Computed values

crystal & space group & system & functional & remark & result \\
\hline
alpha-quartz silica & No. 154 & B$_{\mathrm{Si}}$–N$_{\mathrm{O}}$ pair, in its lowest form at each charge & HSE06 & the spin is unsure; its two charges lie on unlike sites or axes; not checked against measurements & ε(+/0) − E$_v$ 2.33 eV; dε(+1/0)/dP, referenced to the VBM 146 meV/GPa; pressure dependence of the (+1/0) level depth below E$_C$, d(E$_C$ − E$_T$)/dP -41 meV/GPa \\
amorphous indium zinc oxide with an atomic In:Zn ratio of 2:1 & - & 9 non-hydroxyl O atoms (those within 4 Å of the defect) at interstitial H (charge -1; as a hydroxyl; nearest metals Zn at 2.4 Å, Zn at 2.5 Å, Zn at 2.5 Å, Zn at 2.6 Å and In at 3.0 Å) & r2SCAN & not checked against measurements; a learned potential made the glass; it may ionize in a larger cell; metals trap two of the electrons, and in HSE06 such forms are almost never as stable as charge +1; without the cell's charged background, about 0.2 eV higher per unit of positive charge & initial-state contribution to the mean oxygen 1s binding-energy shift from the same atoms in the absence of the defect -0.12 eV \\
trigonal tantalum hemicarbide (Ta$_2$C) & No. 164 & Rh$_{\mathrm{i}}$ & optB86b-vdW on r2SCAN geometries & not checked against measurements & solution energy of Rh relative to bulk Rh 4.91 eV \\
Ga$_2$O$_3$ in the amorphous phase & - & O atom (bonded to 3 Ga at 1.86 to 1.96 Å), defect-free, quenched sample 6 & HSE06 on r2SCAN geometries & such values missed their lab check; a learned potential made the glass & ¹⁷O C_Q 6.11 MHz \\
gaseous ZnMe(SH) & - & name: methyl(sulfanyl)zinc & binary-encounter-Bethe (BEB) theory on G0W0 levels//ωB97X-D3(BJ) & not checked against measurements & position of the maximum in the electron ionisation cross-section 72 eV \\
reaction CoCp(CO)2(g) + 1/2 CH3OH(g) → Co(s) + CpH(g) + 1/2 HCHO(g) + 2 CO(g) & - & - & optB88-vdW//rev-vdW-DF2 & this method missed its lab check, putting depositions too far uphill & reaction energy without zero-point or thermal corrections 2.23 eV; reaction Gibbs energy at 200 °C with all gaseous species at partial pressures of 1 bar 0.64 eV; reaction Gibbs energy at 300 °C with all gaseous species at partial pressures of 1 bar 0.35 eV; reaction Gibbs energy at 400 °C with all gaseous species at partial pressures of 1 bar 0.07 eV \\
amorphous indium gallium oxide with an atomic In:Ga ratio of 1:5 & - & Ga atom (bonded to 5 O; 3.56 Å from the defect) at interstitial H (charge -1; as H on metal; nearest metals Ga at 1.5 Å, Ga at 2.7 Å, Ga at 2.9 Å, In at 3.2 Å and Ga at 3.3 Å) & r2SCAN & not checked against measurements; a learned potential made the glass; usually not the lowest form at this charge; includes a lasting rearrangement of the glass; without the cell's charged background, about 0.2 eV higher per unit of positive charge; with the core hole its sign may differ & initial-state chemical shift of the Ga 1s binding energy from its mean in the defect-free film 0.05 eV; change in the atom's initial-state Ga 1s binding energy on introducing the defect -0.05 eV \\
a free-standing (01-12) film of 8 cation layers cut from α (corundum, R-3c) Al2O3 & - & indexed on a 4.8 × 4.8 × 13.0 Å cell, with 1 × (O replaced by 2 Cl) on each face per 24 Å² cell & r2SCAN+rVV10 & not checked against measurements & specific surface energy (mean of both faces, relative to the crystal and free HCl and H2O at 0 K) 1.53 J m⁻²; E$_{rel}$ (ref. bulk α corundum R$\bar{3}$c + free HCl + free H$_2$O, T = 0 K) 290.7 meV per cation; formation energy of the Cl-substituted slab from the clean slab and HCl with loss of H$_2$O, per O replaced by 2 Cl (negative if favourable) -0.993 eV; absolute difference in E$_{vac}$ between the top and bottom surfaces 0.01 eV; ionisation energy change ΔIE from the bare film (bulk band-edge reference, two-face average) 1.82 eV \\
amorphous HfO$_2$ bearing 6.7 OH groups per square nanometer & - & C atom (in C2H5Zn; bonded to 2 H, C and Zn) of the adsorbed product of the step O-H* + ZnEt2 → O-ZnEt* + C2H6, coverage 0.84 per nm² & PBEsol ΔSCF on r2SCAN+rVV10 geometries & not checked against measurements; one small patch, and a learned potential made the glass; the product may have lower forms & C 1s CLS relative to C bonded to 2 H, C and Zn in gas-phase DEZ -1.16 eV \\
alpha-bismuth telluride & - & H$_{\mathrm{Te}}$, on the 6c site with 3 Bi + 2 Te neighbours at a mean 3.36 Å & HSE06 & - & shortest H–Bi bond length, q = +1 1.88 Å; off-center displacement of H (charge state +1) 1.15 Å; shortest H–Bi bond length, q = -3 1.82 Å; off-center displacement of H (charge state -3) 1.51 Å \\
TaN & P-62m & B trapped at a vacancy of N, B next to 5 Ta, including the vacancy's formation, B taken from B2H6 with release of H2, removed N referred to the pure element & r2SCAN & not checked against measurements & solution energy E$_{sol}$ excluding zero-point energy 2.51 eV; ZPE-corrected solution energy 2.20 eV \\
4H-silicon carbide & No. 186 & Al$_{\mathrm{Si}}$–Sc$_{\mathrm{Si}}$ pair, in its lowest form at each charge & r2SCAN & the pair may not be bound; its two charges lie on unlike sites or axes; not checked against measurements & ε(-/2-) − E$_v$ 0.87 eV; dε(-1/-2)/dP, referenced to the VBM 6 meV/GPa; pressure dependence of the (-1/-2) level depth below E$_C$, d(E$_C$ − E$_T$)/dP -4 meV/GPa \\